Computed values

crystal  symmetry  case  measured  functional  remark  result
GeAsP  Pbam  (010) surface  -  r²SCAN  -  surface energy γ 0.1 J/m²
MgMo2N3  No. 194  spin-orbit: if heavy  -  phonons alone in r2SCAN, at 300 K  -  phonon-limited electrical resistivity at 300 K (r2SCAN, including any spin-orbit correction) 28.34 uOhm cm; electron MFP at 300 K (r²SCAN, incl. SOC correction if any) 6.8 nm
tungsten trioxide  No. 147  temperature: 300  -  Boltzmann equation in the hybrid HSE06  -  average κL at 300 K (HSE06, BTE) 4.77 W/m·K; HSE06-BTE phonon thermal conductivity at 300 K, minimised over all directions 3.33 W/m·K; κL anisotropy (max/min) at 300 K from the HSE06 phonon BTE 2.30; average fractional linewidth Γ/ω at T = 300 K from the HSE06 phonon BTE 1.94 %; off-diagonal fraction κOD/κL at 300 K from phonon Boltzmann transport at the HSE06 level 11.17 %
lutetium tungstate  No. 15  -  -  r2SCANh  without LO-TO splitting  highest Γ-point phonon frequency 971 cm-1
3C-SiC  F-43m  temperature: 300, grain: 20  thermal conductivity 4.9 W/(cm K) (β)  Boltzmann equation in r2SCAN+rVV10  -  orientation-averaged phonon thermal conductivity at 300 K from r²SCAN Boltzmann transport calculations 501.17 W/m·K; lowest directional κL at 300 K (r2SCAN, phonon BTE) 501.17 W/m·K; lattice thermal conductivity anisotropy ratio κ_max/κ_min at 300 K (BTE, r2SCAN) 1.00; r2SCAN BTE mode-averaged phonon linewidth normalized by frequency at 300 K 0.13 %; off-diagonal share of the lattice thermal conductivity at 300 K from r2SCAN Boltzmann transport 0.66 %; average lattice thermal conductivity at 300 K for a grain size of 20 nm (r2SCAN+rVV10) 37.85 W/m·K
HgCdTe2  No. 156  -  -  r²SCAN  -  phonon thermal conductivity κph in the direction where it is highest, from the Boltzmann equation with r2SCAN at 300 K 1.14 W/m·K
holmium dodecaboride  No. 225  -  -  r²SCAN  -  modulus of rigidity (G) 212 GPa; E-modulus 485 GPa
LaSbSiO6  No. 182  -  -  r²SCAN  -  volume per atom 13 A^3/atom
Co6Ni9Ga  No. 166  -  -  r²SCAN  -  net magnetization 1.0 μB/atom
K4Tl8La4SeS11  No. 6  (001)-oriented surface  -  r2SCAN+rVV10  -  surface energy γ 0.2 J/m²
Sr3Zr2Ti(BO3)6  No. 2  -  -  DD-RSH-CAM with spin-orbit coupling  -  calculated bandgap 7.4 eV
Th2S3  Pnma  -  -  r²SCAN  -  modulus of rigidity (G) 48 GPa; E-modulus 123 GPa
TaMn  No. 221  -  -  r²SCAN  -  net magnetization 0.0 μB/atom
ErPdHg  P-62m  (10-11) surface  -  r²SCAN  -  surface energy γ 1.1 J/m²
Cd2ZnAs6  No. 22  -  -  HSE06  -  calculated bandgap 1.0 eV
AlGe2AsO8  No. 71  -  -  r²SCAN  -  enthalpy of formation -2.0 eV/atom
SnGeSeS  No. 31  -  -  rev-vdW-DF2  -  enthalpy of formation -0.4 eV/atom
CuPdO2  No. 53  -  -  r2SCAN+U  -  volume per atom 12 A^3/atom
ZnBe5Te6  No. 156  -  -  HSE06 with spin-orbit coupling where it matters, over all directions  -  average electron effective mass 0.44 mₑ
antimony phosphide  No. 225  -  -  r²SCAN  -  net magnetization 0.0 μB/atom
NiCo2(AsO4)2  No. 12  -  -  r2SCAN+U  -  net magnetization 0.0 μB/atom
Ta3WSe2  No. 99  gap: HSE06, wavelength: 365, period: 100, width: 30, height: 150  -  r2SCAN, with independent particles  -  film n at 365 nm 2.75; film extinction coefficient at 365 nm 2.22
Sr2RuC18H18Br4Cl2  No. 2  -  -  HSE06  -  calculated bandgap 2.4 eV
Rh2Pt  Immm  -  -  G₀W₀@r2SCAN  -  hot-electron lifetime at 2 eV (G0W0) 3.7 fs; G0W0 electron inelastic mean free path at 2 eV 4.8 nm; G0W0 electron inelastic mean free path at 5 eV 2.5 nm; G0W0 quasiparticle lifetime of holes 2 eV below the Fermi level 2.6 fs; hole λ_inel (2 eV, G₀W₀) 1.3 nm